| Compound | System | Functional | Remark | Result |
|---|---|---|---|---|
| rock-salt MgO with 1 Be for Mg in 16 formula units | (001) film at 0% biaxial strain, space group R3m, pseudocubic axes a ≤ b | PBEsol on r2SCAN+rVV10 geometries | not checked against measurements | average a-axis dynamical effective charge of magnesium 1.96 e; average Born dynamical charge of Mg along b 1.96 e; average c-axis Born charge of magnesium 1.96 e; average a-axis dynamical effective charge of beryllium 2.04 e; average Born dynamical charge of Be along b 2.04 e; average c-axis Born charge of beryllium 2.04 e |
| (111)-oriented rock-salt MgO/BeO superlattice | 5 and 1 cation planes in turn, stress-free, space group C2/m, pseudocubic axes a ≤ b ≤ c | PBEsol on r2SCAN+rVV10 geometries | not checked against measurements | average a-axis dynamical effective charge of magnesium 1.96 e; average Born dynamical charge of Mg along b 1.96 e; average c-axis Born charge of magnesium 1.97 e; average a-axis dynamical effective charge of beryllium 1.91 e; average Born dynamical charge of Be along b 1.91 e; average c-axis Born charge of beryllium 1.63 e |
| TiO2:Mg (anatase, 1 Mg_Ti and 1 Mg_int in 16 formula units) | lowest arrangement found, stress-free, space group Pmm2, the ideal anatase cell's axes a ≤ b | PBEsol on r2SCAN+rVV10 geometries | not checked against measurements | average a-axis dynamical effective charge of magnesium 2.12 e; average Born dynamical charge of Mg along b 2.11 e; average c-axis Born charge of magnesium 2.10 e; average a-axis dynamical effective charge of titanium 6.41 e; average Born dynamical charge of Ti along b 6.24 e; average c-axis Born charge of titanium 5.58 e |